At the DFT-r2SCAN level, Ga1 Nb14 V1 (space group P4/mmm, no. 123) (remark: metallic, and in good metals electrons carry most of the heat) shows a K/G of 5.15, a speed of sound (longitudinal) of 4.99 km s⁻¹, a shear wave velocity of 1.96 km s⁻¹, an average sound speed v_avg of 2.22 km s⁻¹, a θ_Debye of 254 K and a κ_ph,min of 0.73 W/m·K.

According to DFT-r2SCAN, VNi4Pd (space group F-43m) (remark: metallic, and in good metals electrons carry most of the heat) has a K/G of 1.97, a speed of sound (longitudinal) of 6.19 km s⁻¹, a shear wave velocity of 3.41 km s⁻¹, an average sound speed v_avg of 3.80 km s⁻¹, a θ_Debye of 499 K and a κ_ph,min of 1.4 W/m·K.

According to DFT-r2SCAN, CuAu4Zn5 (space group P4/mmm) (remark: metallic, and in good metals electrons carry most of the heat) has a K/G of 5.68, a speed of sound (longitudinal) of 3.58 km s⁻¹, a shear wave velocity of 1.35 km s⁻¹, an average sound speed v_avg of 1.53 km s⁻¹, a θ_Debye of 185 K and a κ_ph,min of 0.57 W/m·K.

At the DFT-r2SCAN level, In5 Mg1 Sr6 (space group Immm, no. 71) (remark: metallic, and in good metals electrons carry most of the heat) shows a K/G of 1.64, a speed of sound (longitudinal) of 3.36 km s⁻¹, a shear wave velocity of 1.95 km s⁻¹, an average sound speed v_avg of 2.17 km s⁻¹, a θ_Debye of 200 K and a κ_ph,min of 0.39 W/m·K.

At the DFT-r2SCAN level, Ca2 S6 Sc3 (space group C2/m, no. 12) (remark: metallic, and in good metals electrons carry most of the heat) shows a K/G of 1.46, a speed of sound (longitudinal) of 6.69 km s⁻¹, a shear wave velocity of 4.00 km s⁻¹, an average sound speed v_avg of 4.43 km s⁻¹, a θ_Debye of 474 K and a κ_ph,min of 1.1 W/m·K.

At the DFT-r2SCAN level, Nb3 Ru1 Zr2 (space group P6_3/mmc, no. 194) (remark: metallic, and in good metals electrons carry most of the heat) shows a K/G of 2.88, a speed of sound (longitudinal) of 5.45 km s⁻¹, a shear wave velocity of 2.65 km s⁻¹, an average sound speed v_avg of 2.98 km s⁻¹, a θ_Debye of 331 K and a κ_ph,min of 0.83 W/m·K.

According to DFT-r2SCAN, CmO2 (space group Fm-3m, no. 225) has a K/G of 3.25, a speed of sound (longitudinal) of 4.49 km s⁻¹, a shear wave velocity of 2.10 km s⁻¹, an average sound speed v_avg of 2.36 km s⁻¹, a θ_Debye of 297 K and a κ_ph,min of 0.86 W/m·K.

According to DFT-r2SCAN, Sc3ZrBi2 (space group P-4m2) (remark: metallic, and in good metals electrons carry most of the heat) has a K/G of 2.07, a speed of sound (longitudinal) of 4.11 km s⁻¹, a shear wave velocity of 2.23 km s⁻¹, an average sound speed v_avg of 2.48 km s⁻¹, a θ_Debye of 255 K and a κ_ph,min of 0.56 W/m·K.

At the DFT-r2SCAN level, In4 Ir1 Pd1 Y2 (space group Amm2, no. 38) (remark: metallic, and in good metals electrons carry most of the heat) shows a K/G of 2.62, a speed of sound (longitudinal) of 4.06 km s⁻¹, a shear wave velocity of 2.04 km s⁻¹, an average sound speed v_avg of 2.29 km s⁻¹, a θ_Debye of 244 K and a κ_ph,min of 0.58 W/m·K.

According to DFT-r2SCAN, Nb2 Ta1 Zn1 (space group P4mm, no. 99) (remark: metallic, and in good metals electrons carry most of the heat) has a K/G of 3.25, a speed of sound (longitudinal) of 4.74 km s⁻¹, a shear wave velocity of 2.22 km s⁻¹, an average sound speed v_avg of 2.49 km s⁻¹, a θ_Debye of 289 K and a κ_ph,min of 0.77 W/m·K.

At the DFT-r2SCAN level, Co1 Rh2 Te4 (space group C2/m, no. 12) (remark: metallic, and in good metals electrons carry most of the heat) shows a K/G of 1.75, a speed of sound (longitudinal) of 3.82 km s⁻¹, a shear wave velocity of 2.18 km s⁻¹, an average sound speed v_avg of 2.42 km s⁻¹, a θ_Debye of 257 K and a κ_ph,min of 0.58 W/m·K.

At the r2SCAN+U level, Cr1 Nb1 O6 Sc1 (space group P-31c, no. 163) shows a K/G of 3.95, a speed of sound (longitudinal) of 7.22 km s⁻¹, a shear wave velocity of 3.14 km s⁻¹, an average sound speed v_avg of 3.55 km s⁻¹, a θ_Debye of 473 K and a κ_ph,min of 1.5 W/m·K.

At the r2SCAN+rVV10 level, Y6Se3S2 (space group R-3m) (remark: metallic, and in good metals electrons carry most of the heat) shows a K/G of 2.01, a speed of sound (longitudinal) of 5.07 km s⁻¹, a shear wave velocity of 2.77 km s⁻¹, an average sound speed v_avg of 3.09 km s⁻¹, a θ_Debye of 320 K and a κ_ph,min of 0.71 W/m·K.

At the DFT-r2SCAN level, In9 Zr2 (space group P-3m1, no. 164) (remark: metallic, and in good metals electrons carry most of the heat) shows a K/G of 2.37, a speed of sound (longitudinal) of 3.58 km s⁻¹, a shear wave velocity of 1.86 km s⁻¹, an average sound speed v_avg of 2.08 km s⁻¹, a θ_Debye of 214 K and a κ_ph,min of 0.49 W/m·K.

According to r2SCAN+U, B8 Bi1 Fe6 O24 Y1 (space group P2, no. 3) has a K/G of 2.85, a speed of sound (longitudinal) of 7.61 km s⁻¹, a shear wave velocity of 3.72 km s⁻¹, an average sound speed v_avg of 4.18 km s⁻¹, a θ_Debye of 576 K and a κ_ph,min of 1.8 W/m·K.

At the DFT-r2SCAN level, Gd1 P2 Ru2 (space group I4/mmm, no. 139) (remark: metallic, and in good metals electrons carry most of the heat) shows a K/G of 1.54, a speed of sound (longitudinal) of 5.83 km s⁻¹, a shear wave velocity of 3.44 km s⁻¹, an average sound speed v_avg of 3.81 km s⁻¹, a θ_Debye of 453 K and a κ_ph,min of 1.1 W/m·K.